RPBE-D3//r²SCAN+rVV10 predicts that H2O2 on the bare AlN(10-10) surface (coverage 1.08 per nm², reacted: split into O2 (on Al) and 2 × H (on N), 2 O-H bonds opened) (remark: not checked against measurements; other products may be lower) has a reactive adsorption energy from the gas (negative if exothermic) of -3.93 eV.

RPBE-D3//r²SCAN+rVV10 predicts that CF2 on Si(110) terminated by one H atom per surface Si atom (coverage 0.80 per nm², reacted: CHF2 (with H from the surface, on Si)) (remark: not checked against measurements; other products may be lower) has a reactive adsorption energy from the gas (negative if exothermic) of -2.37 eV.

RPBE-D3//r²SCAN+rVV10 predicts that NbCl5 adsorbed on the clean α-Al2O3(0001) surface (coverage 0.73 per nm², reacted: split into NbCl4 (on Al and O) and Cl (on Al), 1 Nb-Cl bond opened) (remark: not checked against measurements; other products may be lower) has a reactive adsorption energy from the gas (negative if exothermic) of -3.32 eV.

rev-vdW-DF2//r²SCAN+rVV10 predicts that ZrCl4 on Ge(100)(2×1) with a single OH and a single H on each dimer, the OH groups aligned on one side of the row (coverage 0.78 per nm², reacted: split into ZrOHCl3 (with OH from the surface, on O) and Cl (on Ge), 1 Zr-Cl bond opened) (remark: not checked against measurements; other products may be lower) has a reactive adsorption energy from the gas (negative if exothermic) of -1.53 eV.

rev-vdW-DF2 gives SiMe2Cl2 adsorbed on bare Rh(111) (coverage 1.01 per nm², reacted: split into SiC2H6Cl (on Rh) and Cl (on Rh), 1 Si-Cl bond opened) (remark: the same calculation in r2SCAN+rVV10 missed its lab check; other products may be lower) a reactive adsorption energy from the gas (negative if exothermic) of -1.98 eV.

r²SCAN+rVV10 gives MoF6 on O-precovered W(110) (half monolayer, threefold hollows, 2×1 periodicity) (coverage 0.88 per nm², reacted: split into MoF5 (on O and W) and F (on W), 1 Mo-F bond opened) (remark: not checked against measurements; other products may be lower) a reactive adsorption energy from the gas (negative if exothermic) of -2.01 eV.

ωB97M-V//r²SCAN+rVV10 predicts that HBr on fluorinated m-HfO2(001) (7.6 bridging F/nm²) (coverage 0.95 per nm², reacted: split into Br (on Hf) and H (on O), 1 Br-H bond opened) (remark: not checked against measurements; one of several forms of this termination; the surface is metastable, as it has a lower form; other products may be lower) has a reactive adsorption energy from the gas (negative if exothermic) of -1.49 eV.

ωB97M-V//r²SCAN+rVV10 predicts that ClF3 adsorbed on dehydrated a-SiO2 with strained, exposed Si sites and a free OH density of 1.4 nm⁻² (coverage 0.69 per nm², reacted: split into OFCl (with O from the surface, unbound) and 2 × F (on Si), 2 Cl-F bonds opened) (remark: the same calculation in r2SCAN+rVV10 missed its lab check; one small patch, and a learned potential made the glass; the surface is metastable, as it has a lower form; other products may be lower) has a reactive adsorption energy from the gas (negative if exothermic) of -4.58 eV.

r²SCAN+rVV10 predicts that AlCl3 adsorbed on TiN(111), with a full layer of F in the places of the next N (coverage 1.08 per nm², reacted: AlFCl3 (with F from the surface, on Ti)) (remark: not checked against measurements; an idealized termination; counts from the monomer, though the vapour can be largely dimers; other products may be lower) has a reactive adsorption energy from the gas (negative if exothermic) of -0.90 eV.

HSE06-D3//r²SCAN+rVV10 predicts that HCl on a GaN(10-10) slab terminated by one OH per top Ga atom and one H per top N atom (coverage 1.01 per nm², reacted: split into Cl (unbound) and H (on O), 1 Cl-H bond opened) (remark: not checked against measurements) has a reactive adsorption energy from the gas (negative if exothermic) of -0.99 eV.

rev-vdW-DF2//r²SCAN+rVV10 predicts that H2O2 on the bare InP(110) surface (coverage 0.68 per nm², reacted: split into O (on P) and OH2 (on In), 1 O-O and 1 O-H bonds opened and 1 O-H bond formed) (remark: the same calculation in r2SCAN+rVV10 missed its lab check; other products may be lower) has a reactive adsorption energy from the gas (negative if exothermic) of -4.05 eV.

RPBE-D3//r²SCAN+rVV10 predicts that Ta(NMe2)5 adsorbed on bare β-Ga2O3(010) (coverage 0.73 per nm², reacted: split into TaC8H24N4 (on Ga and O) and C2H6N (on Ga), 1 Ta-N bond opened) (remark: not checked against measurements; the surface is metastable, as it has a lower form; other products may be lower) has a reactive adsorption energy from the gas (negative if exothermic) of -4.32 eV.

vdW-DF2 predicts that HCl adsorbed on bare Co(0001) (coverage 1.19 per nm², reacted: split into Cl (on Co) and H (on Co), 1 Cl-H bond opened) (remark: the same calculation in r2SCAN+rVV10 missed its lab check; other products may be lower) has a reactive adsorption energy from the gas (negative if exothermic) of -1.49 eV.

r²SCAN+rVV10 predicts that SiCl4(ads) on clean Cu(100) (coverage 0.99 per nm², reacted: split into SiCl3 (on Cu) and Cl (on Cu), 1 Si-Cl bond opened) (remark: this method missed its lab check; other products may be lower) has a reactive adsorption energy from the gas (negative if exothermic) of -1.98 eV.

rev-vdW-DF2//r²SCAN+rVV10 gives AlMe3 adsorbed on hydroxylated anatase TiO2(001), with 4.7 terminal OH per nm² (coverage 0.78 per nm², reacted: split into AlCH3 (on O) and C2H6 (unbound), 2 Al-C bonds opened and 1 C-C bond formed) (remark: not checked against measurements; electrons probably enter the slab's conduction band, so it's sensitive to the cell and method; the real surface's reconstruction is left out; counts from the monomer, though the vapour can be largely dimers; other products may be lower) a reactive adsorption energy from the gas (negative if exothermic) of -2.32 eV.

rev-vdW-DF2//r²SCAN+rVV10 gives CO2 adsorbed on Si0.5Ge0.5(100), with OH on each dimer's Si and H on its Ge, on alternate sides of the row (coverage 0.82 per nm², reacted: 1 of its O on 1 Si, its C on 1 Ge, inserted into a surface bond, and in the surface 1 Ge-Si bond opened) (remark: not checked against measurements; one random arrangement of the alloy; other products may be lower) a reactive adsorption energy from the gas (negative if exothermic) of -0.55 eV.